- Ga5P2Sb3 (Imm2), (010) surface, 10.3 Å film: HSEsol electron affinity χ 4.18 eV
- cubic NaAu₃TiTe₄ (No. 215), Se incorporated on the Te sublattice, 6.25% Se: HSE06 cell length a 6.478 Å, average distance from the dopant site to its 5 nearest neighbors 2.656 Å, lattice volume change on a per-atom basis -1.041 %
- InSe, (001)-oriented film, about 9 Å thick: rMS-RPBEl (remark: doubtful) WF 4.12 eV
- monoclinic LiAgHgSiSe₄ (No. 7): PET-MAD-S 1.6 (machine-learned potential) polycrystalline transverse sound velocity 1.562 km/s, Debye temperature (elastic) 178.8 K
- CaAgAuGeS4 (C2): PBEsol me* 0.30 mₑ
- stannite Cu₂ZnGeSe₄, Sb incorporated on the Ge sublattice, 1 in 4: BEEF-vdW (remark: doubtful: it includes the strain energy of another functional's geometry) substitutional energy 0.76 eV
- Pt2AuZn3 (P4/mmm): r2SCAN+SOC DOS near EF (about ±0.2 eV) 0.254 states/eV per atom
- monoclinic NaScP₂O₇ (No. 5): r2SCAN heat of formation -2.89 eV atom⁻¹
- rhombohedral Sc₂ZrN₂ (No. 166), (112̄0) surface, 8.0 Å film: HSE06 theoretical energy gap 0.00 eV
- Hf₆Sn₂Ge, (101̄0)-oriented film, about 13 Å thick (on the ordered crystal's own axes), with Pb for the outermost Sn: HSE06 WF 3.94 eV
- rhombohedral W₇Co₆ (No. 166): r2SCAN cell length a 4.769 Å, c-axis lattice parameter 25.74 Å, ρ_calc 16.12 g/cm³, average nearest-neighbor distance 2.473 Å, shortest interatomic distance 2.337 Å
- cubic Cs₂KIrH₆ (No. 225), (110) surface, 12.4 Å film: r2SCAN electron affinity χ 1.12 eV
- monoclinic Sc₂GaAlN₄ (No. 10), Sn incorporated on the Al sublattice, 1 in 4: HSE06 substitutional energy 4.77 eV
- tetragonal TiNb (No. 123), (110) surface, 12.1 Å film: SOGGA DOS near EF (about ±0.2 eV) 1.577 states/eV per atom
- orthorhombic Al₄NPAs₂ (No. 25), neutral As antisite on the Al site (next to 1 N), 32-atom cell, from the pure elements: PBEsol formation enthalpy 2.29 eV
- Sc4IrCu2In (R-3m): PET-OMat-S (machine-learned potential) average volume per atom 18.5 Å³ per atom
- hexagonal Hf₄ZnGaN₂ (No. 187), Co incorporated on the Zn sublattice, 1 in 4: HSE06 (remark: doubtful) substitutional energy 1.65 eV
- MgNi5 (Cmmm), (010) surface, 10.7 Å film: PBEsol WF 4.92 eV
- orthorhombic La₂In (No. 62): HSE06 theoretical energy gap 0.00 eV
- tetragonal Hf₂Pt₂GaBi (No. 122), (110) surface, 4.5 Å film: WC WF 4.12 eV
- tetragonal ScZrRuGa (No. 99), (110) surface, 9.2 Å film: HSE06 DOS near EF (about ±0.2 eV) 0.548 states/eV per atom
- hexagonal Nb₂CN (No. 187), neutral N antisite on the C site, 32-atom cell, from the pure elements: PET-MAD-S 1.6 (machine-learned potential) formation enthalpy -1.36 eV
- tetragonal CsCuF₃ (No. 140), (100) surface, 12.9 Å film: r2SCAN+SOC theoretical energy gap 0.00 eV
- tetragonal CaMg₄Pd₂ (No. 136), Cd incorporated on the Mg sublattice, 1 in 16: r2SCAN substitutional energy -0.10 eV